Computed values

Crystal; Space group; System; Functional; Conduction band minimum below the vacuum level [eV]
MgZnS2; Pnma; (010) surface, 5.5 Å film; GGA-PBEsol; 3.56
MgCoO3; R-3; (10-11) surface, 8.1 Å film; HISS; 3.66
MgCd4S5; I-4m2; (100) surface, 4.1 Å film; HSE; 3.43
Cl2KTl; R3m, rhombohedral; (11-20) facet, 8.7 Å film; mBEEF; 1.76